Simulation summary

With r²SCAN+U+rVV10, we obtain for FeBr2Cl in C2/c, #15 a magnetic moment of 0.00 μB/atom.